{"formula": "F-covered Si(111) with one adatom bound to each topmost Si", "case": "etch step (*Si)2SiF2 + Br2(g) → (*Si)SiBrF2 + *SiBr (Br2 breaking the Si-Si back bond; once the site has reacted with 1 F2), 1.15 nm² cell", "xc": "RPBE//r2SCAN+rVV10", "remark": "not checked against measurements; an adsorbed atom starts beneath the surface; other bonds change too", "E_rxn (product minus isolated reactants) [eV]": -0.16, "reaction energy at the most favourable site found (product relative to separated reactants) [eV]": -0.18}
{"formula": "otherwise hydrogen-terminated germanium (001)-2×1 surface in which the first atom shares its dimer with one gallium atom", "case": "reaction Cl* + H* → HCl(g) (recombinative desorption) at neighbouring atoms of two dimers in one row (Ge-Cl and Ge-H), no H on Ga, 2.56 nm² cell", "xc": "rev-vdW-DF2//r2SCAN+rVV10", "remark": "not checked against measurements", "reaction energy with products at infinite separation [eV]": 1.75}
{"formula": "loss of one H atom from adsorbed CH3C to the Co/Si-terminated CoSi2(110) surface, leaving CH2C* and H*", "xc": "rev-vdW-DF2", "remark": "not checked against measurements", "ΔE_r (each adsorbed species calculated separately) [eV]": 0.58}
{"formula": "GaF3(01-12) slab at its fivefold-coordinated site", "case": "ligand transfer F* + SiCl3(CH3) → Cl* + SiFCl2(CH3), which hands Cl to a top Ga atom (originally bonded to 5 F), 2.01 nm² cell", "xc": "RPBE//r2SCAN+rVV10", "remark": "not checked against measurements; the ligand ends on another atom", "net reaction energy including product desorption, relative to the separated reactants [eV]": -0.57, "desorption energy of the product molecule [eV]": -0.81}
{"formula": "(0001)-oriented LaF3 surface", "case": "ligand transfer F* + AlCl(CH3)2 → CH3* + AlFCl(CH3), which hands CH3 to a top La atom (originally bonded to 9 F; already with 1 CH3 in place of as many F), 1.33 nm² cell", "xc": "rev-vdW-DF2//r2SCAN+rVV10", "remark": "not checked against measurements; the ligand ends on another atom", "net reaction energy including product desorption, relative to the separated reactants [eV]": 0.97, "desorption energy of the product molecule [eV]": 1.00}
{"formula": "hydroxylated (0001) surface of hexagonal La2O3 with 10.0 OH groups per nm²", "case": "reaction O-H* + O-Ti(NMe2)3* → (O)2Ti(NMe2)2* + HNMe2 (later ligand exchange; following O-H* + Ti(NMe2)4 → O-Ti(NMe2)3* + HNMe2; the grafted Ti is bonded to one O and one OH of the surface), 1.20 nm² cell", "xc": "RPBE//r2SCAN+rVV10", "remark": "not checked against measurements", "energy of reaction to the adsorbed products (desorption not included) [eV]": -0.06}
{"formula": "Co(tmeda)Cl2* + Si* → Co(tmeda)Cl* + SiCl* on Co(0001)", "case": "tmeda: tetramethylethylenediamine", "xc": "RPBE//rev-vdW-DF2", "remark": "this method puts whole depositions too far uphill; a bond is so stretched that an adsorbate may be little more than its pieces; a pose with a barely broken bond is lower", "ΔE_r (each adsorbed species calculated separately) [eV]": -0.33}
{"formula": "non-crystalline GeS2", "case": "reaction Ge-S + NH3 → Ge-NH2 + H-S of one molecule with one Ge-S bond, at one 2.23 Å bond picked as typical, with the attacked Ge bonded to 4 S, and the leaving S to 2 Ge at an angle of 109° to the bond", "xc": "rev-vdW-DF2 on r2SCAN+rVV10 geometries", "remark": "the same calculation in r2SCAN+rVV10 missed its lab check on reaction energies; a learned potential made the glass; other bonds change too", "energy of the product minus that of the free molecule plus the empty glass [eV]": 0.49}